r2SCAN meta-GGA gives LaAg3Au in P2_1/m a bulk modulus of 84 GPa. r2SCAN+rVV10 gives CsDyGeI6 in P312 a bulk modulus of 11 GPa. r2SCAN meta-GGA gives Zr4Os2C in Fd-3m a bulk modulus of 194 GPa. r2SCAN meta-GGA gives Ag2As2O7 in C2/c a bulk modulus of 50 GPa. r2SCAN meta-GGA gives M-type lutetium tantalate in C2/c a bulk modulus of 174 GPa. r2SCAN meta-GGA gives Sc3SbSe2 in C2/c a bulk modulus of 80 GPa. r2SCAN meta-GGA gives MoMnAl2 in P4mm a bulk modulus of 161 GPa. r2SCAN meta-GGA predicts that CaPd2Al in P63/mmc has a bulk modulus of 65 GPa.